DFT results

With r²SCAN, we obtain for an unsupported Ø 0.98 nm nanowire with [111] axial orientation, made of Ta (Im3̄m, cubic) (12-atom repeat unit, axial transport at 300 K) (remark: not checked against measurements; magnetic here, unlike the bulk, perhaps spuriously; functionals differ widely on its moments) a ballistic Landauer conductance of 9.27 G₀, a ballistic conductance per unit area of 0.947 ×10¹⁵ S/m², an area-normalized ballistic conductance relative to bulk of 0.555, a conductivity normalised by its bulk value at the same constant τ of 0.425 and a majority-spin ballistic conductance fraction G_maj/(G_maj + G_min) of 38 %.

With r2SCAN on rescaled PBEsol geometries, we obtain for an unsupported Ø 0.63 nm nanowire with [100] axial orientation, made of Pt (Fm3̄m, cubic) (8-atom repeat unit, axial transport at 300 K) (remark: not checked against measurements; very sensitive to the Fermi level) a ballistic Landauer conductance of 3.05 G₀, a ballistic conductance per unit area of 0.760 ×10¹⁵ S/m², an area-normalized ballistic conductance relative to bulk of 0.368 and a conductivity normalised by its bulk value at the same constant τ of 0.205.